First-principles data

## HfZr3C4 (C2/m), +1.5% biaxial strain in the (010) plane
SCAN results
remark: doubtful: the k-mesh, or the interpolation on it, may be too coarse
density of electronic states g(E) within roughly 0.2 eV on either side of the Fermi level: 0.132 states/eV per atom

## LiO4Ti3 (Cmmm), P = 5 GPa
DFT (PBE) results
density of electronic states g(E) within roughly 0.2 eV on either side of the Fermi level: 0.441 states/eV per atom

## In (I4/mmm)
DFT (PBEsol) results
density of electronic states g(E) within roughly 0.2 eV on either side of the Fermi level: 0.451 states/eV per atom
average electron speed at the Fermi level: 15.25 10⁵ m/s
G_VRH: 4.38 GPa
Young's modulus (Voigt–Reuss–Hill average): 12.73 GPa
elastic stiffness c11: 49.66 GPa
elastic stiffness c12: 40.10 GPa
experiment: shear modulus = 3.68 GPa (A6), Young's modulus = 10.8 GPa (face-centred tetragonal), C11 = 44.5 GPa (single crystal, 293 K), C12 = 40.1 GPa (body-centered tetragonal, single crystal, 298 K, adiabatic)

## BiO3Ru (R3m)
TPSS results
density of electronic states g(E) within roughly 0.2 eV on either side of the Fermi level: 0.656 states/eV per atom

## OTi (P63/mmc)
DFT-LDA results
density of electronic states g(E) within roughly 0.2 eV on either side of the Fermi level: 0.200 states/eV per atom
average electron speed at the Fermi level: 2.101 10⁵ m/s
total-energy difference E − E_C2/m: 44.92 meV/atom

## ordered Zr0.5Ti0.5Si (Pmc21), +2.4% equibiaxial strain in (001)
DFT (PBEsol) results
density of electronic states g(E) within roughly 0.2 eV on either side of the Fermi level: 0.307 states/eV per atom
E(ε) − E(0): 15.38 meV/atom
mean in-plane normal stress in the tension-positive convention: 6.280 GPa

## Bi2CaMn (I-4m2), [100] axis strained by +4.5%, remaining dimensions unchanged
DFT (PBEsol) results
remark: doubtful
density of electronic states g(E) within roughly 0.2 eV on either side of the Fermi level: 0.273 states/eV per atom

## C5WZr4 (R-3m), +2% equibiaxial strain in (0001)
r2SCAN meta-GGA results
density of electronic states g(E) within roughly 0.2 eV on either side of the Fermi level: 0.218 states/eV per atom
E(ε) − E(0): 15.58 meV/atom
mean in-plane normal stress in the tension-positive convention: 9.915 GPa

## CsCl-type MgPd (Pm-3m)
r²SCAN+SOC results
density of electronic states g(E) within roughly 0.2 eV on either side of the Fermi level: 0.432 states/eV per atom
average electron speed at the Fermi level: 8.119 10⁵ m/s

## FeLa2O6Sc (P4/mmm)
r2SCAN meta-GGA results
density of electronic states g(E) within roughly 0.2 eV on either side of the Fermi level: 0.187 states/eV per atom
spin polarization P close to the Fermi level: 0.64 %

## face-centered cubic Sc
WC results
density of electronic states g(E) within roughly 0.2 eV on either side of the Fermi level: 1.852 states/eV per atom
average electron speed at the Fermi level: 2.682 10⁵ m/s
G_VRH: 24.49 GPa
Young's modulus (Voigt–Reuss–Hill average): 63.86 GPa
elastic stiffness c11: 73.65 GPa
elastic stiffness c12: 44.49 GPa
experiment: Sc (P63/mmc): shear modulus = 29.4 GPa (298 K); Sc (α, P63/mmc): Young's modulus = 74.4 GPa (300 K)

## Ag2BaGa (R-3m), (0001) in-plane biaxial strain of +1.5%, no out-of-plane cell relaxation
PBE+D4 results
density of electronic states g(E) within roughly 0.2 eV on either side of the Fermi level: 0.584 states/eV per atom

## rock-salt CdTe (Fm-3m)
r2SCAN meta-GGA results
density of electronic states g(E) within roughly 0.2 eV on either side of the Fermi level: 0.335 states/eV per atom
average electron speed at the Fermi level: 5.282 10⁵ m/s

## Pt4Ni2Ge2Si (Amm2)
DFT (PBE) results
density of electronic states g(E) within roughly 0.2 eV on either side of the Fermi level: 0.239 states/eV per atom

## As4MoNb (Cm), +2.4% strain applied along the [010] axis
r2SCAN meta-GGA results
density of electronic states g(E) within roughly 0.2 eV on either side of the Fermi level: 0.451 states/eV per atom
E(ε) − E(0): 4.221 meV/atom
stress along the uniaxial loading direction (positive for tension): 3.260 GPa

## CrMnS2 (P4/mmm)
DFT-LDA results
density of electronic states g(E) within roughly 0.2 eV on either side of the Fermi level: 0.780 states/eV per atom
average electron speed at the Fermi level: 5.027 10⁵ m/s
spin polarization P close to the Fermi level: -5.82 %
maximum atom-resolved spin moment: 3.182 Bohr magnetons

## CoFeNiRe (Pmmm)
WC results
remark: not the ground state
density of electronic states g(E) within roughly 0.2 eV on either side of the Fermi level: 1.356 states/eV per atom
average electron speed at the Fermi level: 2.288 10⁵ m/s
spin polarization P close to the Fermi level: 7.04 %
maximum atom-resolved spin moment: 0.811 Bohr magnetons

## Sn4BNS2 (P-3m1)
DFT (PBE) results
density of electronic states g(E) within roughly 0.2 eV on either side of the Fermi level: 0.361 states/eV per atom

## Cr3HfN4 (Pm-3m)
DFT (PBE) results
remark: not the ground state
density of electronic states g(E) within roughly 0.2 eV on either side of the Fermi level: 0.366 states/eV per atom
spin polarization P close to the Fermi level: 34.98 %
maximum atom-resolved spin moment: 2.528 Bohr magnetons

## LiIrAl2 (Fm-3m)
WC results
density of electronic states g(E) within roughly 0.2 eV on either side of the Fermi level: 0.388 states/eV per atom
average electron speed at the Fermi level: 7.803 10⁵ m/s

## cubic BaMoO3, +3% equibiaxial strain in (110)
PBE+SOC results
density of electronic states g(E) within roughly 0.2 eV on either side of the Fermi level: 0.401 states/eV per atom

## CoGePtSi (Pmc21)
revPBE results
density of electronic states g(E) within roughly 0.2 eV on either side of the Fermi level: 0.255 states/eV per atom

## SrCu4As2 (R-3m), -1% biaxial strain in the (0001) plane
r2SCAN meta-GGA results
density of electronic states g(E) within roughly 0.2 eV on either side of the Fermi level: 0.219 states/eV per atom
E(ε) − E(0): 2.448 meV/atom
mean in-plane normal stress in the tension-positive convention: -2.129 GPa

## Au3Ge (Fm-3m), P = 5 GPa
revTPSS results
density of electronic states g(E) within roughly 0.2 eV on either side of the Fermi level: 0.177 states/eV per atom
average electron speed at the Fermi level: 12.06 10⁵ m/s